First-principles data

formula  symmetry  system  method  change in total magnetic moment of the cell on adding one Ni atom [Bohr magnetons]
trigonal TiHf2C3  No. 164  Ni interstitial (Ni_i)  DFT-r2SCAN  0.00
orthorhombic CoB  No. 62  Ni interstitial (Ni_i)  DFT-r2SCAN  1.22